Computed values

An ordered monolayer of the thiol C11H25NS (R-SH → RS* + ½ H2, R = 11-aminoundecyl) on pristine Cu(100) (4.51 molecules per nm², 2 per cell) was studied in r2SCAN+rVV10 on rev-vdW-DF2 geometries (remark: not checked against measurements), where its surface work function prior to functionalisation equals 4.65 eV.

B hopping between interstitial positions in Ru2Al3 (space group I4/mmm) (at the highest saddle for diffusion within the (001) plane, B next to 2 Ru and 3 Al, host Al displaced off the lattice sites) was studied in r2SCAN meta-GGA, where its minimum B-Ru distance equals 1.93 angstrom, its minimum B-Al distance equals 1.96 angstrom, its off-center displacement of B from the vacancy at the nearest ideal Al site equals 1.25 angstrom and its site-to-site distance d for the B jump equals 2.18 angstrom.

the reaction HCOOH* → HCO* + OH* on Mo(110) precovered with 2.3 (Cp) per nm² (1.75 nm² cell) was studied in RPBE//rev-vdW-DF2, where its forward activation barrier from the adsorbed reactant equals 0.17 eV and its reverse barrier referenced to the products adsorbed separately equals 1.29 eV.

Within RPBE, a stepped Nb(110) surface with a single In adatom at a close-packed step (remark: the same calculation in r2SCAN+rVV10 missed its lab check on barriers; the slab's magnetism may be an artefact) is found to have an activation energy for adatom hopping on the upper terrace of 0.064 eV, an edge-diffusion activation barrier at the lower step edge (hop mechanism) of 0.213 eV, an E_a for step descent by hopping (initial state at the upper step edge) of 0.473 eV, a step-edge (Ehrlich–Schwoebel) barrier for interlayer hopping, descent saddle minus terrace saddle of 0.378 eV, a step-descent barrier by exchange, from the upper step edge of 0.691 eV and a Schwoebel barrier for exchange at the step edge (descent saddle less terrace saddle) of 0.596 eV.

an isolated Fe adatom at the A-type step (square microfacet) of Zn(0001) was studied in r2SCAN+rVV10 (remark: this method missed its lab check on metal adatoms; the adatom is metastable, as it's lower once it enters or rearranges the surface), where its E_ads at the step foot (vs. free atom, negative = bound) equals -3.341 eV.

Within r2SCAN meta-GGA, dissolved Mn in ZrC (space group Fm-3m) (rich limits set by the pure elements or spontaneous vacancies, ignoring other compounds) (remark: this method missed its lab check; this route is in doubt) is found to have an equilibrium E_a for Zr-vacancy-assisted diffusion from the ground-state site, Zr-rich of 10.99 eV, an activation energy for C-vacancy-mediated diffusion at equilibrium under Zr-rich conditions, referenced to the most stable site of 4.04 eV, an activation energy for Zr-vacancy-mediated diffusion at equilibrium under C-rich conditions, referenced to the most stable site of 9.85 eV and an equilibrium E_a for C-vacancy-assisted diffusion from the ground-state site, C-rich of 7.47 eV.

Within optB88-vdW//rev-vdW-DF2, Si3H8 on Mo3Si(110) with Si termination and an Br precoverage of 7.4 per nm² (1.35 nm² cell) (remark: a rough estimate, and no saddle) is found to have a ΔE_pen of the molecule through the layer, relative to the free gas-phase molecule of 0.71 eV.

Within TASK, an O vacancy near the interface between monoclinic HfO2(001) and amorphous SiO2, HfO2 on top (2.0 Å into the amorphous SiO2 from interface 1) (remark: one site in one model; a nearby site is lower; a lower state of another sort isn't counted; the same calculation in HSE06 missed its lab check) is found to have a height of the +2/0 charge-state transition level above the valence band maximum of monoclinic HfO2 of 3.32 eV.

Within r2SCAN ΔSCF on r2SCAN+rVV10 geometries, an S atom (in CoHS; bonded to H and Co; accepting an H bond from O) of the adsorbed product of the step O-Co(C5H5)* + H2S → O-Co(SH)* + CpH (earlier: CoCp2 binds at O-H and loses Cp as CpH) on α-cristobalite SiO2(101) slab with single (Q3) silanols at a coverage of 4.9 nm⁻² (coverage 0.61 per nm²) (remark: its lab check passed, but had no case like this; the product may have lower forms) is found to have a S 2p3/2 core-level binding energy (CLBE, from the surface's pre-adsorption vacuum level, aligned to one measured peak) of 167.87 eV.

an unsupported (201) nanosheet comprising 12 cationic layers of antipolar Pbca-ZrO2 (indexed on a 10.1 × 5.3 × 5.1 Å cell, bare) was studied in r2SCAN on r2SCAN+rVV10 geometries (remark: not checked against measurements), where its surface energy (mean of both faces) equals 1.53 J/m2, its energy with respect to the bulk monoclinic (P21/c) phase equals 338.6 meV per cation, its ΔE_bulk of the parent phase relative to the m-phase (P21/c) equals 39.8 meV per cation and its magnitude of the vacuum potential step across the slab equals 0.00 eV.

Within harmonic transition-state theory on r2SCAN+rVV10//rev-vdW-DF2, RuF2* + H* -> RuF* + HF* on Al/Ru-terminated RuAl (110) (remark: the same calculation in rev-vdW-DF2 missed its lab check on barriers; the saddle is only one stage's, and another may be higher; DFT didn't follow the whole path; the slab's lower magnetic state isn't used) is found to have a log10 of the forward rate constant in s⁻¹ at 200 °C, per site at unit coverages of -5.1, a log10 of the forward rate constant in s⁻¹ at 300 °C, per site at unit coverages of -1.7, a log10 of the forward rate constant in s⁻¹ at 400 °C, per site at unit coverages of 0.7 and a 300 °C reverse rate constant per site at unit coverages, log10(k/s⁻¹) of 8.0.

Pd on Si's site in β-Si3N4 (space group P63/m) (charge -3, spin 1/2, about C1 symmetry, nucleus: N with 3 Si at 1.72 to 1.77 Å, 3.14 Å from the atom with the most spin) was studied in DD-PBE0 on HSE06 geometries, where its ¹⁴N Fermi contact hyperfine constant equals 4.79 MHz, its ¹⁴N anisotropic hyperfine constant b (A∥ = a + 2b) equals 1.02 MHz, its ¹⁴N nuclear quadrupole coupling constant equals -2.24 MHz and its spin-up minus spin-down electron count in the atom's Voronoi cell equals 0.023 electrons.

The C(Ge)-V(Ge) associate in diamond-cubic Ge (space group Fd-3m) (at the measured lattice, charge -2, C3v symmetry) was studied in HSE06 hybrid DFT, where its average distance between the defect C and its 3 neighbouring Ge atoms in a supercell of 64 lattice sites sampled at a single k-point equals 1.992 angstrom.

Within r2SCAN meta-GGA, Mg on Ga's site next to interstitial F in wurtzite GaN (space group P63mc) (charge 0, Cs symmetry, local vibrational mode: the 4th highest of 6, shared by the defect's F and Mg, in a phonon gap) (remark: its lab check passed, but had no case like this) is found to have a change in harmonic vibrational wavenumber when magnesium-26 replaces magnesium-24 in the defect center of -7.7 cm-1 and a ν_harm(¹⁵N) − ν_harm(¹⁴N) for substitution of one N at a distance of 1.50 Å from the defect F of -5.2 cm-1.

Within r2SCAN+rVV10, the etch step CH2F2(g) → CH2F (on 1 Ge) + F (on 1 Si) (CH2F2 breaking its C-F bond) on bare (100) surface of Si0.5Ge0.5, p(2×2) reconstructed with tilted dimers (1.22 nm² cell) (remark: its k-points omit Γ, so the gap may be too wide; one random arrangement of the alloy) is found to have a vacuum-aligned HOMO level of the starting slab of -5.29 eV and a vacuum-aligned LUMO level of the starting slab of -4.72 eV.

Interstitial W in HfZrO4 (space group P-1) (an ordered alloy, with the pure elements as reservoirs) was studied in HSE06 hybrid DFT (remark: a lower state may be missing; a hybrid suits this metal reservoir poorly; not checked against measurements), where its formation energy at the VBM for charge state -2 equals 17.05 eV.